When dissociation of adsorbed SiH3Cl into SiH3* and Cl* on Si-terminated MoSi2(112) (tetragonal phase) bearing 1.8 C6H6 per nm² (surface cell area 1.65 nm²) is calculated with RPBE//rev-vdW-DF2 (remark: not checked against measurements; an adsorbed state may be short-lived), the reaction energy for separately adsorbed reactants and products is -0.78 eV.
When CH3OH* dissociating to CH3* + OH* on Ir(211) carrying 1.6 preadsorbed (Cp) per square nanometre (surface cell area 1.82 nm²) is calculated with r²SCAN+rVV10//rev-vdW-DF2 (remark: not checked against measurements), the reaction energy for separately adsorbed reactants and products is -1.28 eV.
When the reaction Ni(CH2CHCH2)* → Ni* + CH2CHCH2* on Ni/Si-terminated NiSi(010) (axes b < a < c) is calculated with RPBE//rev-vdW-DF2 (remark: this method puts whole depositions too far uphill), the reaction energy for separately adsorbed reactants and products is 0.07 eV.
When the etch step (*Si)(*SiH)2Si• + HF(g) → (*Si)(*SiH)2SiF + H(g) (the dangling bond taking F from HF) on Si(110), with one H on each top Si atom (1.25 nm² cell) is calculated with RPBE//r²SCAN+rVV10 (remark: not checked against measurements), the E(separated products) − E(separated reactants) is 0.39 eV.